compound  space group  functional  bulk elastic modulus [GPa]
Zr3ZnGa3  C2/m  r2SCAN  122
Sr4Se3S  R-3m  r²SCAN+rVV10  48